With r2SCAN+rVV10, we obtain for single-layer gallium(II) sulfide in contact with silver (100) an unrelaxed work of separation W_sep of 0.472 J/m2, an interface distance d of 2.773 angstrom, a WF of the contact of 4.309 eV and a shift of the vacuum level caused by the 2D overlayer of -0.332 eV.
With r2SCAN+rVV10, we obtain for single-layer bismuth telluride in contact with tungsten (110) (remark: the sheet didn't stay whole) an unrelaxed work of separation W_sep of 4.148 J/m2, an interface distance d of 2.151 angstrom, a WF of the contact of 4.996 eV and a shift of the vacuum level caused by the 2D overlayer of 0.002 eV.
Calculations on single-layer lead iodide in contact with bismuth (0001) with r2SCAN+rVV10 yield an unrelaxed work of separation W_sep of 0.241 J/m2, an interface distance d of 3.16 angstrom, a WF of the contact of 4.161 eV and a shift of the vacuum level caused by the 2D overlayer of -0.107 eV.
Calculations on single-layer h-BN in contact with cobalt disilicide (110) with r2SCAN+rVV10 yield an unrelaxed work of separation W_sep of 0.325 J/m2, an interface distance d of 3.509 angstrom, a WF of the contact of 5.063 eV and a shift of the vacuum level caused by the 2D overlayer of -0.543 eV.